First-principles data

HSE06 (relaxed in HSE06) + transition-state theory with r2SCAN prefactors run on H at an interstitial site in low-density amorphous InGaZnO4, ρ = 4.75 g cm⁻³, 168-atom sample no. 3 (remark: a learned potential made the glass; the activation energy is too high, to judge by measurements) finished: activation energy of diffusion for the defect in the +1 charge state, 100–400 °C = 1.62 eV, log10 of the diffusion prefactor in cm²/s (charge +1, 100 to 400 °C) = -1.4
HSE06 (relaxed in HSE06) + transition-state theory with r2SCAN prefactors run on H_i defect in amorphous In-Zn oxide, cation ratio In:Zn = 5:1, mean over samples (remark: a learned potential made the glass; the activation energy is too high, to judge by measurements) finished: activation energy of diffusion for the defect in the +1 charge state, 100–400 °C = 1.17 eV
HSE06 (relaxed in HSE06) + transition-state theory with r2SCAN prefactors run on H_i defect in amorphous In-Zn oxide, cation ratio In:Zn = 1:5, 150-atom sample no. 2 (remark: a learned potential made the glass; the activation energy is too high, to judge by measurements) finished: activation energy of diffusion for the defect in the +1 charge state, 100–400 °C = 1.24 eV, log10 of the diffusion prefactor in cm²/s (charge +1, 100 to 400 °C) = -1.4
DD-PBE0 + transition-state theory with r2SCAN prefactors run on H interstitial in amorphous In-Ga-Zn-O (In:Ga:Zn = 3:2:1), 174-atom sample no. 6 (remark: a learned potential made the glass; the activation energy is too high, to judge by measurements) finished: activation energy of diffusion for the defect in the +1 charge state, 100–400 °C = 1.25 eV, log10 of the diffusion prefactor in cm²/s (charge +1, 100 to 400 °C) = -1.4
HSE06 (relaxed in HSE06) + transition-state theory with r2SCAN prefactors run on oxygen vacancy (V_O) in amorphous indium zinc oxide with In:Zn = 1:1, 162-atom sample no. 5 (remark: a learned potential made the glass; not checked against measurements; the highest saddle's energy is only estimated; corrected for the glass's own relaxation) finished: activation energy of diffusion for the defect in the +2 charge state, 100–400 °C = 1.11 eV, log10 of the diffusion prefactor in cm²/s (charge +2, 100 to 400 °C) = -2.7
HSE06 + transition-state theory with r2SCAN prefactors run on H interstitial in amorphous In-Ga-Zn-O (In:Ga:Zn = 5:1:6), mean over samples (remark: a learned potential made the glass; the activation energy is too high, to judge by measurements) finished: activation energy of diffusion for the defect in the +1 charge state, 100–400 °C = 1.06 eV
HISS + transition-state theory with r2SCAN prefactors run on H interstitial in amorphous In-Ga-Zn-O (In:Ga:Zn = 10:1:1), 177-atom sample no. 2 (remark: a learned potential made the glass; the activation energy is too high, to judge by measurements) finished: activation energy of diffusion for the defect in the +1 charge state, 100–400 °C = 1.88 eV, log10 of the diffusion prefactor in cm²/s (charge +1, 100 to 400 °C) = 0.7
HSE06 (relaxed in HSE06) + transition-state theory with r2SCAN prefactors run on interstitial H in amorphous In2O3, 180-atom sample no. 6 (remark: a learned potential made the glass; the activation energy is too high, to judge by measurements) finished: activation energy of diffusion for the defect in the +1 charge state, 100–400 °C = 1.32 eV, log10 of the diffusion prefactor in cm²/s (charge +1, 100 to 400 °C) = -1.5
r2SCAN + transition-state theory run on H interstitial in amorphous In-Ga-Zn-O (In:Ga:Zn = 1:3:2), 168-atom sample no. 4 (remark: a learned potential made the glass; the activation energy is too high, to judge by measurements) finished: activation energy of diffusion for the defect in the +1 charge state, 100–400 °C = 1.25 eV, log10 of the diffusion prefactor in cm²/s (charge +1, 100 to 400 °C) = -1.4
HSE06 (relaxed in HSE06) + transition-state theory with r2SCAN prefactors run on H_i defect in amorphous In-Ga oxide, cation ratio In:Ga = 2:1, 180-atom sample no. 4 (remark: a learned potential made the glass; the activation energy is too high, to judge by measurements) finished: activation energy of diffusion for the defect in the +1 charge state, 100–400 °C = 1.17 eV, log10 of the diffusion prefactor in cm²/s (charge +1, 100 to 400 °C) = -1.9
HSE06 + transition-state theory with r2SCAN prefactors run on an O vacancy in amorphous In-Ga oxide (In:Ga = 1:2), 180-atom sample no. 2 (remark: a learned potential made the glass; not checked against measurements; corrected for the glass's own relaxation) finished: activation energy of diffusion for the defect in the +2 charge state, 100–400 °C = 1.52 eV, log10 of the diffusion prefactor in cm²/s (charge +2, 100 to 400 °C) = -1.4
HISS + transition-state theory with r2SCAN prefactors run on H_i defect in amorphous In-Zn oxide, cation ratio In:Zn = 1:3, 153-atom sample no. 3 (remark: a learned potential made the glass; the activation energy is too high, to judge by measurements) finished: activation energy of diffusion for the defect in the +1 charge state, 100–400 °C = 1.54 eV, log10 of the diffusion prefactor in cm²/s (charge +1, 100 to 400 °C) = -1.0
r2SCAN + transition-state theory run on oxygen vacancy (V_O) in amorphous gallium zinc oxide with Ga:Zn = 1:1, mean over samples (remark: a learned potential made the glass; not checked against measurements) finished: activation energy of diffusion for the defect in the +2 charge state, 100–400 °C = 1.69 eV
r2SCAN + transition-state theory run on H interstitial in amorphous In-Ga-Zn-O (In:Ga:Zn = 1:1:2), 162-atom sample no. 6 (remark: a learned potential made the glass; the activation energy is too high, to judge by measurements) finished: activation energy of diffusion for the defect in the +1 charge state, 100–400 °C = 1.18 eV, log10 of the diffusion prefactor in cm²/s (charge +1, 100 to 400 °C) = -1.9
HSE06 (relaxed in HSE06) + transition-state theory with r2SCAN prefactors run on H_i defect in amorphous Ga-Zn oxide, cation ratio Ga:Zn = 1:5, 150-atom sample no. 2 (remark: a learned potential made the glass; the activation energy is too high, to judge by measurements) finished: activation energy of diffusion for the defect in the +1 charge state, 100–400 °C = 1.26 eV, log10 of the diffusion prefactor in cm²/s (charge +1, 100 to 400 °C) = -1.3
DD-PBE0 + transition-state theory with r2SCAN prefactors run on oxygen vacancy (V_O) in amorphous indium gallium oxide with In:Ga = 1:1, 180-atom sample no. 8 (remark: a learned potential made the glass; not checked against measurements) finished: activation energy of diffusion for the defect in the +2 charge state, 100–400 °C = 1.72 eV, log10 of the diffusion prefactor in cm²/s (charge +2, 100 to 400 °C) = -0.9